Simulation summary

At the GGA-PBEsol level, randomly placed Ir atoms on Ta sites in cubic tantalum (Im-3m) (c = 3.0/100 per lattice site) shows a typical Ir–Ir NN distance of 4.71 Å, a typical distance d(Ir–Ta) to the closest Ta atom of 2.77 Å and a typical Ta–Ta NN distance of 2.81 Å.